Computed values

crystal	system	functional	remark	result
free-standing (011) slab of polar orthorhombic (Pca21) Hf0.5Zr0.5O2 with 8 cation layers	polarization along c, alternating Hf and Zr planes, 3 O replaced by NH per 37 Å² cell on each surface	r2SCAN on r2SCAN+rVV10 geometries	not checked against measurements; includes the effect of the field from its faces' net charge; it may have no barrier to the lower form; only metastable	excess energy normalised to surface area, averaged over both sides, taking the crystal and free NH3 and H2O at 0 K as zero 3.099 J/m2; relative energy (references: monoclinic P21/c bulk, free NH3 and free H2O, 0 K) 960.7 meV per cation
silicon	Sb substitutional neighboring the O interstitial (Sb_Si–O_i), defect charge +1, near-Cs geometry, strictly C1	HSE06 at r2SCAN's lattice	-	average O–Si bond length (2 bonds of the defect O, 64-site supercell, single k-point) 1.607 Å
amorphous In-Ga-Zn oxide (In:Ga:Zn = 5:1:6)	O atom (neighbours Zn at 2.12 Å (which has 4 O), In at 2.13 Å (5 O), In at 2.16 Å (5 O), Zn at 2.17 Å (5 O); 2.27 Å from the defect) at an O vacancy (charge +2; the missing O was bonded to 1 In and 3 Zn; nearest metals Zn at 2.0 Å, In at 2.3 Å, Zn at 2.4 Å, Zn at 2.5 Å and In at 3.6 Å), 1 eV broadening, energy scale calibrated to ZnO's measured peak	r2SCAN with half a core hole	such values missed their lab check; a learned potential made the glass	E_peak (O K-edge XAS, peak 5 of 5) 546.3 eV
SiO2(0001) (α-quartz, 9.7 geminal SiOH/nm²)	ordered monolayer of the aminosilane C16H37NSi (O-H* + R-SiMe2(NMe2) → O-SiMe2R* + HNMe2, R = dodecyl), packing density 3.25 molecules/nm², 2 per supercell	rev-vdW-DF2	this kind of calculation missed its lab check; such tilts were far too large	mean polar angle of the tail axes w.r.t. the surface normal 51.5 °